DFT results

At the DFT-PBE level, VCs3Cl6 [P21/c, monoclinic] shows a cell volume per atom of 36.1 Å3/atom. According to r2SCAN+U, Co2LiO4 [P2/m, monoclinic] has a cell volume per atom of 9.3 Å3/atom.